DFT results

According to r²SCAN, Ge (Fd-3m) (biaxial tension, ε_xx = ε_yy, σ_zz = 0, z ⊥ (111)) (remark: not checked against measurements) has an ideal biaxial strength (first peak of the true stress) of 12.7 GPa, an engineering biaxial strain at the peak stress of 18 % and a ratio of the ideal strength to the biaxial modulus of 0.072. According to r2SCAN+rVV10, an O atom (in Cl3H2HfO3Si; bonded to H and Si; accepting an H bond from O, donating an H bond to O; one of 2 alike) of the adsorbed product of the step Si-O-H* + HfCl4 → Si-O-HfCl3* + HCl (earlier: SiCl4 binds at O-H and loses Cl as HCl, then H2O replaces the grafted group's Cl with OH, releasing HCl (three times)) on (101)-oriented α-cristobalite SiO2 with a single-silanol surface concentration of 4.9 × 10¹⁴ cm⁻² (adsorbed at an areal density of 0.61/nm²) (remark: the product may have lower forms) has a bond length O-H of 0.98 Å, a bond length O-Si of 1.63 Å, a hydrogen-bond length from H to its acceptor (accepted from O) of 1.93 Å, a hydrogen-bond length from H to its acceptor (donated to O) of 1.71 Å and a height above the adsorbate-free surface's top heavy atom of 1.2 Å. According to RPBE + transition-state theory with a kT/h prefactor, a regular Hf-O bond near the interface of amorphous HfO2 on monolayer WSe2 (2.4 Å into the amorphous HfO2 from interface 1, total charge 0, reaction: Hf-O + H2O → Hf-OH + H-O) (remark: one path at one site in one model; not checked against measurements) has a log10 of the zero-point-corrected forward rate per second (at 125 °C) of 1.0 and a log10 of the zero-point-corrected forward rate per second (at 400 °C) of 6.1. At the PBEsol level, Cu80Al20 as a non-crystalline solid (generated by melt quenching) (remark: one sample is partly crystalline; a learned potential made the glass) shows a density of states at the Fermi level of 0.31 states/(eV atom). According to r²SCAN, a zirconium-on-hafnium substitution in monoclinic HfO2 (P2_1/c) (remark: this charge state isn't settled) has a Bader charge of the Zr atom (defect charge +2) of 2.67 e. At the harmonic transition-state theory on RPBE//rev-vdW-DF2 level, the reaction SiCH2CHCH2* → CH2CHCH2* + Si* on Si-terminated IrSi(011) (axes b < a < c) (remark: only an estimate, as no saddle converged) shows a log10 of the forward rate constant in s⁻¹ (200 °C) of 10.0, a log10 of the forward rate constant in s⁻¹ (300 °C) of 10.8, a log10 of the forward rate constant in s⁻¹ (400 °C) of 11.3 and a log10 of the backward rate constant in s⁻¹ (300 °C, per site at unit coverages) of 12.0. At the one-shot HSE06 on r2SCAN+rVV10 orbitals and geometries level, a free-standing (100) slab of polar orthorhombic (Pca21) ZrO2 with 6 cation layers (polar c axis, -1.5% in-plane biaxial strain, unpassivated) (remark: not checked against measurements; the k-mesh can miss a band edge) shows an ionisation energy (mean of both faces) of 8.49 eV, an electron affinity (mean of both faces) of 3.15 eV and a calculated band gap (counting any surface states) of 5.34 eV. At the PBEsol level, germanium-doped Hf0.5Zr0.5O2 in the polar Pca2_1 phase, Ge on 6.25% of cation sites (zero stress, single Hf15Zr15Ge2O64 SQS cell, homogeneous polarization switching with polar and spacer layers interchanged) (remark: not checked against measurements; another path to the same state is lower) shows a switching barrier of 53.7 meV per formula unit. According to PBE0-D3(BJ), the gas-phase reaction TiHCl3 → TiCl3 + H has a Ti-H distance to the leaving ligand in the reactant of 1.659 Å, a total Wiberg-Mayer bond order to the leaving ligand of 0.88, a relaxed force constant of the bond that breaks of 193 N/m, a Bader charge on the leaving ligand in the reactant of -0.37 e and an electronic dissociation energy to unrelaxed fragments of 223 kJ/mol. At the HSE06 level, an adatom of Cu on free-standing monolayer 2H-WSe2 (remark: such values missed their lab check) shows a transition level above valence band (+1/0) of 1.19 eV, a transition level below conduction band (+1/0) of 0.89 eV, a transition level relative to the vacuum level (+1/0) of -4.29 eV, a transition level above valence band (0/-1) of 2.12 eV, a transition level below conduction band (0/-1) of -0.05 eV and a transition level relative to the vacuum level (0/-1) of -3.35 eV. At the RPBE//r2SCAN+rVV10 level, initially bare Cu(110), after adsorbing 16.7 Cl per nm² (0.72 nm² cell) (remark: a rebuilt layer, which a real surface needn't reach; r2SCAN+rVV10 missed its lab check on level shifts) shows a work function of 5.42 eV and a change in work function from the unmodified surface of 1.12 eV. At the PBEsol level, the band of the Ru-S stretch of S bonded to C and three Ru (the lower in wavenumber of 2 such; one mode per cell) at the reacting site after the step EtSH → SEt* + H* (EtSH dissociates at a bond to H) on clean Ru(0001) (1.0 nm² surface cell) (remark: not checked against measurements; the product may have lower forms) shows an infrared intensity (per cell, field normal to the surface) of 0.0 km/mol. According to PBEsol + Boltzmann transport, TiNi2Cu (Pmmn) (a < b setting) (remark: the same calculation in r2SCAN missed its lab check) has an electron mean free path at 295 K, as ρλ over the phonon-limited resistivity (along a) of 8.68 nm, an electron mean free path at 295 K, as ρλ over the phonon-limited resistivity (along b) of 8.25 nm, an electron mean free path at 295 K, as ρλ over the phonon-limited resistivity (along c) of 7.97 nm, a current-weighted electron mean free path at 295 K (along a) of 9.60 nm, a current-weighted electron mean free path at 295 K (along b) of 9.48 nm and a current-weighted electron mean free path at 295 K (along c) of 9.09 nm. According to HSE06 (relaxed in HSE06), a single O2 molecule in an interstitial position in amorphous InGaZnO4 cooled from the melt at 3 K/ps (at the edge of a void, where it stays an S = 1 O2 molecule at net charge 0, neither O attached to a metal atom) (remark: a learned potential made the glass; not checked against measurements, and a related check on crystals missed; one site in one model) has an effective correlation energy U of 0.30 eV. At the HSE06 level, arsenic hopping between interstitial positions in monoclinic Ga2O3 (path: the lowest for long-range travel along one line, charge +3) (remark: a rival form or path lies close; not checked against measurements) shows a lowest principal value of the saddle's elastic dipole less the ground state's orientation average (positive if it expands the crystal) of -17.1 eV, a middle principal value of the saddle's elastic dipole less the ground state's orientation average (positive if it expands the crystal) of -15.0 eV and a highest principal value of the saddle's elastic dipole less the ground state's orientation average (positive if it expands the crystal) of 11.7 eV. According to r2SCAN+rVV10 on r2SCAN geometries, Ge_i in amorphous InGaZnO4 (E_F at midgap) (remark: not checked against measurements; a learned potential made the glass; the cell was lower at charge +3, which isn't counted) has a most stable charge state of 4 e. At the r2SCAN+rVV10 level, Pca2_1 ZrO2 with 12.5 cat.% Y clustered on adjacent cation sites and compensating V_O on 3.12% of O sites (zero stress, Zr28Y4O62 supercell, single domain, axis 1 ∥ long axis, axis 3 ∥ P (fluorite reference)) (remark: not checked against measurements; the polar phase is strongly distorted) shows a piezoelectric constant e33 of -0.19 C/m², a piezoelectric constant e31 of -0.26 C/m², a piezoelectric constant e32 of -0.98 C/m², a piezoelectric constant e15 of 0.18 C/m² and a piezoelectric constant e24 of 0.86 C/m². According to r²SCAN, the •Ge≡Ge3 defect near the GeO2/Ge(001) interface in model 2 (interface 1, 2.3 Å on the Ge side, Fermi level at the Ge valence-band top, referenced to H2 molecules) (remark: one site in one model; not checked against measurements) has a formation energy from the H-passivated site (charge +1) of 1.24 eV, a formation energy from the H-passivated site (charge 0) of 0.81 eV and a formation energy from the H-passivated site (charge -1) of 0.61 eV. At the B2GP-PLYP-D3(BJ)//ωB97X-D3(BJ) level, Ru(CO)3(NH3)(g) dissociating to Ru(CO)2(NH3)(g) and CO(g) (remark: not checked against measurements) shows a bond dissociation energy at 0 K of 1.75 eV. According to rev-vdW-DF2, the reaction CHCH(O)CHC* → CCHCH(C)O* + H* on Ir(111) (remark: this method missed its lab check) has an activation barrier from the adsorbed reactant of 0.58 eV. According to r²SCAN, a nickel-on-molybdenum substitution in Mo3Si (Pm-3n) (remark: not checked against measurements) has a formation energy relative to that of Ni's most stable site (extreme Mo-rich limit, where a native defect costs no energy) of 2.58 eV, a formation energy relative to that of Ni's most stable site (extreme Si-rich limit, where a native defect costs no energy) of 0.00 eV and a formation energy relative to that of Ni's most stable site (chemical potentials midway between their two extremes) of 0.63 eV. According to transition-state theory on HSE06-D3(BJ)//r2SCAN+rVV10, the reaction [C4H12NSi]* + Ru(tmm)(CO)3 → [C4H12NSi]Ru(tmm)(CO)2* + CO (Ru(tmm)(CO)3 = tricarbonyl(trimethylenemethane)ruthenium) at a full inhibitor layer of bis(dimethylamino)dimethylsilane (bound by SiMe2(NMe2)2 + H* → SiC4H12N* + C2H7N; 2.0 per nm²) on OH/NH-covered β-Si3N4(0001), with 6.0 OH nm⁻² and 6.0 NH nm⁻² (cell footprint 1.50 nm², gas pressure set to 10 Pa) (remark: not checked against measurements; the slab has a lower form; with estimated vibrations) has a Arrhenius activation energy of desorption of the gaseous product (250 °C) of 0.15 eV and a log10 of the rate constant of desorption of the gaseous product in s⁻¹ (250 °C) of 12.8. At the r2SCAN+rVV10 level, SiMe3(OMe) adsorbed on TiN(111), with a full layer of O in the places of the next N, and H on one O in three (associative (non-dissociative) adsorption at 1.08 nm⁻²) (remark: an idealized termination) shows a deformation energy of the surface of 0.05 eV, a deformation energy of the adsorbate of 0.05 eV, an interaction energy of the deformed adsorbate and surface of -0.99 eV and a nonlocal dispersion term of the adsorption energy of -0.42 eV. According to a collision-limit estimate on ωB97M(2)//PBE0-D3(BJ), the gas-phase reaction GaH3(NHMe2) → GaH3 + HNMe2 (remark: not checked against measurements) has a log10 of an upper bound on the high-pressure rate constant in s⁻¹ (200 °C) of 5.5, a log10 of an upper bound on the high-pressure rate constant in s⁻¹ (300 °C) of 7.5 and a log10 of an upper bound on the high-pressure rate constant in s⁻¹ (400 °C) of 8.9. At the harmonic transition-state theory on rev-vdW-DF2 level, the reaction Co(iPr-dad)* → Co(CH3CH(CH3)NCHCNCH(CH3)CH3)* + H* on Si-terminated CoSi2(111) (iPr-dad: 1,4-diisopropyl-1,4-diazabutadiene) (remark: this method missed its lab check on barriers; the barrier may be too low, as DFT didn't follow the whole path) shows a log10 of the forward rate constant in s⁻¹ (200 °C) of 4.3, a log10 of the forward rate constant in s⁻¹ (300 °C) of 5.9, a log10 of the forward rate constant in s⁻¹ (400 °C) of 7.0 and a log10 of the backward rate constant in s⁻¹ (300 °C, per site at unit coverages) of 1.9. At the r2SCAN+rVV10 level, the reaction Cl* + H* → HCl(g) (recombinative desorption) at the two atoms of the upper terrace's last dimer (Si-Cl and Si-H) on otherwise clean Si(001)-2×1 with rebonded SB steps (4.73 nm² cell) (remark: not checked against measurements; a structure isn't fully relaxed; other bonds change too; the steps were kept buckled, though a level form with spins is lower in some methods) shows a desorption energy of the gaseous product of 0.08 eV. According to harmonic transition-state theory on rev-vdW-DF2, the reaction NbF5* + SiH3* → NbF4* + SiH3F* on the Si-terminated NbSi2(10-12) surface (remark: this method missed its lab check on barriers; the saddle is only one stage's, and another may be higher; a lower path, on which other bonds change too, may exist; DFT didn't follow the whole path) has a log10 of the forward rate constant in s⁻¹ (200 °C, per site at unit coverages) of 4.2, a log10 of the forward rate constant in s⁻¹ (300 °C, per site at unit coverages) of 5.7, a log10 of the forward rate constant in s⁻¹ (400 °C, per site at unit coverages) of 6.9 and a log10 of the backward rate constant in s⁻¹ (300 °C, per site at unit coverages) of -0.3. At the ωB97X-D3(BJ) level, the gas-phase abstraction TiCpCl3 + SiH3 → TiCpCl2 + SiH3Cl shows a Hirshfeld charge on the Ti in the first product of 0.36 e, a Si-Cl distance (new bond in the second product) of 2.05 Å, a Si-Cl Mayer bond order (new bond in the second product) of 1.13 and a Hirshfeld charge on the Si in the second product of 0.34 e. At the r2SCAN on r2SCAN+rVV10 geometries level, a surface Al atom (bonded to 6 Ru and 4 Al, and to Ru of the adsorbate; level with the adsorbate-free surface's top heavy atom; one of 2 alike) beside reacted Ru(EtCp)2 (split into C14H17Ru (on Al and Ru) and H (on Ru)) on RuAl(110) (clean surface) (adsorbed at an areal density of 1.00/nm²) (remark: other products may be lower) shows a Bader charge of Al (ground state) of 1.92 e, a Bader charge of Al (with the core hole, counting its charge) of 0.48 e and a range of the initial-state Al 2p3/2 shifts over the like atoms (highest less lowest) of 0.21 eV. According to r2SCAN with HSE06 band edges, a chlorine-on-oxygen substitution in hafnon (HfSiO4) (chemical potentials referenced to the elemental phases) (remark: not converged with the cell's size; not checked against measurements) has a formation energy with Fermi level in mid gap of 5.10 eV and a most stable charge with Fermi level in mid gap of 1 e. At the ωB97M-V//ωB97X-D3(BJ) level, the gas-phase dissociation HfCp2Br2⁺ → HfCpBr2⁺ + Cp (remark: not checked against measurements) shows a dissociation energy at 0 K of 2.32 eV. According to r2SCAN with HSE06 band edges, a magnesium interstitial in w-AlN (remark: a further charge may be stable; a lower state may be missing; a charge may not be stable) has a highest stable charge of 2 e and a lowest stable charge of 0.00 e.